First-principles data

## Bi$_4$O$_7$ [No. 2], (110) surface, Bi-terminated, with O beneath, from the bulk band edges
r2SCAN results
ionization energy: 4.94 eV

## 1:2 ordered perovskite barium magnesium niobate, hydrogen in an interstitial position
r²SCAN with HSE06 band edges results
remark: further charges may be stable
trap level E$_t$ − E$_v$ (+1/0): 3.80 eV
trap depth E$_c$ − E$_t$ (+1/0): 0.47 eV

## Sr3BN3 [P4/mmm], Co on Sr's site, site 1a at 0 0 0
r²SCAN with HSE06 band edges results
trap level E$_t$ − E$_v$ (+3/0): 0.08 eV
trap depth E$_c$ − E$_t$ (+3/0): 1.25 eV
trap level E$_t$ − E$_v$ (0/-1): 1.13 eV
trap depth E$_c$ − E$_t$ (0/-1): 0.19 eV

## ordered Hf$_{0.75}$Zr$_{0.25}$O$_2$ [No. 1], vacancy-mediated oxygen self-diffusion, ion charge: -2, path: the easiest that leads in all three directions
r²SCAN on a learned potential's paths results
3D migration barrier: 0.91 eV

## As2SeS2 [P21/c], (110) surface, ending in As over Se, from the bulk band edges
HSE06 results
ionization energy: 5.78 eV

## AgIBr$_4$ [No. 15]
HSE06 results
calculated E$_g$ (monolayer): 2.53 eV

## α-pentatantalum trisilicide [No. 140], (110) surface, terminated by 2 Ta, with Si beneath
r2SCAN results
work function: 4.16 eV

## MgHg$_2$Te$_3$ [No. 36], (110) surface, MgHgTe$_2$-terminated, with MgHgTe$_2$ beneath, from the bulk band edges
r²SCAN+rVV10 results
ionization energy: 5.37 eV

## LaMg$_4$Rh [No. 51], (001) surface, La-terminated, with 2 Mg beneath
r2SCAN results
shift of the outer La atoms toward the vacuum, relative to the slab midplane: -0.22 Å

## FeSbSe [P21/c], N on Se's site, in the growth that favours it most
r²SCAN with HSE06 band edges results
formation energy at the VBM for charge state +3: 0.82 eV
formation energy at the VBM for charge state +2: 1.10 eV

## TaRuSb [F-43m], (110) surface, ending in TaRuSb over TaRuSb
r2SCAN results
surface energy per unit area: 2.04 J m⁻²

## Gd$_3$CdAlS$_7$ [No. 173], (10$\bar{1}$0) surface, terminated by half a plane of Cd, with S beneath, from the bulk band edges
r2SCAN results
electron affinity: 3.02 eV

## Sr$_2$La$_2$MgRuO$_8$ [No. 2], (012) surface, terminated by 2.5 O (out of 4 O), with Sr$_2$La$_2$MgRuO$_4$ beneath
r2SCAN results
work function: 4.43 eV

## Al$_2$CS [No. 122], sulfur antisite on the carbon site
HSE06 results
remark: further charges may be stable
trap level E$_t$ − E$_v$ (+2/+1): 2.34 eV
trap depth E$_c$ − E$_t$ (+2/+1): 0.18 eV
trap level E$_t$ − E$_v$ (+1/0): 2.48 eV
trap depth E$_c$ − E$_t$ (+1/0): 0.05 eV

## Y$_2$Si$_2$O$_7$ (YDS) [No. 11], (103) surface, SiO$_2$-terminated, with Y$_2$O$_3$ beneath
r2SCAN results
surface energy per unit area: 1.37 J m⁻²

## TiO$_2$ (titania) [No. 141], interstitial molybdenum (Mo$_\text{i}$) diffusion, anatase, q=+4
HSE06 results
remark: If the spin changes on the way, to 2 unpaired electrons, the barrier in r2SCAN could be as low as 1.45 eV; If the spin changes on the way, to 2 unpaired electrons, the barrier in HSE06 could be as low as 1.45 eV
migration barrier for 3D percolation: 1.81 eV